Calculated properties

formula & symmetry & case & method & remark & isotropic component of the ¹⁷⁷Hf hyperfine tensor [MHz] & ¹⁷⁷Hf anisotropic hyperfine parameter b (A∥ = a + 2b) [MHz] \\
\hline
monoclinic HfO2 & P21/c & Zr on Hf's site next to interstitial Cu, charge +2, spin 1/2, about C1 symmetry, nucleus: Hf with 7 O at 2.04 to 2.23 Å and 1 Cu at 2.55 Å, 2.55 Å from the atom with the most spin, the higher in isotropic coupling's size of 2 such & DD-PBE0 on HSE06 geometries & hardly checked against measurements for such a metal; the isotropic part lacks core polarization & -5.48 & -0.31 \\